{"compound": "O-vacancy defect near the HfO2(100) (orthorhombic)/SiO2 (amorphous) interface", "system": "site in the amorphous SiO2 film, 2.1 Å off interface 2, CN = 2 (Si)", "method": "HSE06", "remark": "one site in one model; a metastable level; this method missed its lab check", "E_t − E_V (+1/0, o-HfO2) [eV]": 0.56, "(+1/0) transition level below the conduction band minimum of orthorhombic HfO2 [eV]": 5.47, "ε(+1/0) − E_VBM, a-SiO2 [eV]": 1.02, "E_CBM(a-SiO2) − ε(+1/0) [eV]": 6.45}